DFT results

Within rev-vdW-DF2, SiH2I2 adsorbed on an IrSi(011) slab (axes b < a < c), Si-terminated and precovered with 8.3 I per nm² (slab area 1.57 × 10⁻¹⁴ cm² per cell) is found to have an adsorbate net charge from Bader charge analysis of 0.02 e, a work function change upon adsorption, ΔΦ of -0.17 eV and a maximum harmonic vibrational wavenumber of the adsorbate of 2195 cm⁻¹.

Within rev-vdW-DF2, adsorbed NiCl on the Ni-terminated δ-phase Ni2Si(100) slab (lattice parameters b < a < c) with a preadsorbed Si coverage of 13.4 nm⁻² (slab area 1.05 × 10⁻¹⁴ cm² per cell) is found to have an adsorbate net charge from Bader charge analysis of -0.81 e, a work function change upon adsorption, ΔΦ of 0.66 eV and a maximum harmonic vibrational wavenumber of the adsorbate of 398 cm⁻¹.

H2 adsorbed on Ru(10-15) precovered with 1.2 cymene per nm² (1.69 nm² cell, cymene: p-cymene) was studied in rev-vdW-DF2 (remark: an adsorbed state may be short-lived; it may split as it lands), where its adsorbate net charge from Bader charge analysis equals -0.12 e, its work function change upon adsorption, ΔΦ equals -0.21 eV and its maximum harmonic vibrational wavenumber of the adsorbate equals 2118 cm⁻¹.

Within r²SCAN+rVV10, PH3 adsorption complex on hydroxylated m-ZrO2(-111) (2.3 terminal OH/nm², 2.3 bridging OH/nm², 2.3 H2O/nm²) (non-dissociative adsorption, θ = 0.75 nm⁻²) is found to have a Q_Bader(adsorbate), net of 0.07 e and an adsorbate-induced shift of the vacuum level of -0.30 eV.

Within r²SCAN+rVV10, RuO4 adsorbed on Si(110), with one H on each top Si atom (coverage 0.80 per nm², intact) (remark: at best metastable, as a reacted form is lower in r2SCAN+rVV10; a bond of the surface opens) is found to have a Q_Bader(adsorbate), net of -1.70 e and an adsorbate-induced shift of the vacuum level of 0.49 eV.

Within rev-vdW-DF2, atomic chlorine adsorbed on the Al-terminated (110) surface of Al3Ta with 2.9 preadsorbed iodine atoms per nm² (slab area 1.4 × 10⁻¹⁴ cm² per cell) is found to have an adsorbate net charge from Bader charge analysis of -0.87 e, a work function change upon adsorption, ΔΦ of 0.09 eV and a maximum harmonic vibrational wavenumber of the adsorbate of 230 cm⁻¹.

Within r²SCAN+rVV10, β-Si3N4(0001) with 6.0 Si-H and 6.0 NH per nm² and adsorbed O2 (non-dissociative adsorption, θ = 0.67 nm⁻²) (remark: at best metastable, as a reacted form is lower in r2SCAN+rVV10; a bond of the surface opens) is found to have a Q_Bader(adsorbate), net of -1.71 e, an adsorbate-induced shift of the vacuum level of 0.46 eV and an absolute net spin population of the adsorbate from Hirshfeld analysis of 0.00 Bohr magnetons.

Within rev-vdW-DF2, Ni(EtCp) adsorbed on Ni/Si-terminated NiSi(111) precovered with 1.3 (EtCp) per nm² (slab area 1.54 × 10⁻¹⁴ cm² per cell) is found to have an adsorbate net charge from Bader charge analysis of -0.34 e, a work function change upon adsorption, ΔΦ of -0.12 eV and a maximum harmonic vibrational wavenumber of the adsorbate of 3178 cm⁻¹.

Within rev-vdW-DF2, CH3N(CH2)CH2CH2N(CH3)CH3 adsorbed on Al/Co-terminated CoAl(110) precovered with 4.4 AlCl per nm² (0.91 nm² cell) is found to have an adsorbate net charge from Bader charge analysis of -0.53 e, a work function change upon adsorption, ΔΦ of -1.10 eV and a maximum harmonic vibrational wavenumber of the adsorbate of 3038 cm⁻¹.

Within rev-vdW-DF2, adsorbed HBr on Si-terminated Mo3Si(110) carrying 7.4 pre-adsorbed Br per nm² (slab area 1.35 × 10⁻¹⁴ cm² per cell) is found to have an adsorbate net charge from Bader charge analysis of -0.02 e, a work function change upon adsorption, ΔΦ of 0.17 eV and a maximum harmonic vibrational wavenumber of the adsorbate of 2286 cm⁻¹.

Rh(cyclo[C(CH2)CHCHCHCH])(cyclohexa-1,3-diene) on Rh(100) (chd: 1,3-cyclohexadiene) was studied in rev-vdW-DF2 (remark: an adsorbate's ring lies on the surface, and has nearly left its metal; some starts fell apart, so it may be short-lived), where its adsorbate net charge from Bader charge analysis equals -0.23 e, its adsorbate-induced work function change, one adsorbate per 1.82 nm² equals -0.96 eV and its maximum harmonic vibrational wavenumber of the adsorbate equals 3097 cm⁻¹.

Within rev-vdW-DF2, MoI4 on C2H5-precovered Mo(110) (3.6 C2H5/nm²) (slab area 1.12 × 10⁻¹⁴ cm² per cell) (remark: an adsorbed state may be short-lived; it may split as it lands) is found to have an adsorbate net charge from Bader charge analysis of -1.13 e, a work function change upon adsorption, ΔΦ of 1.22 eV and a maximum harmonic vibrational wavenumber of the adsorbate of 200 cm⁻¹.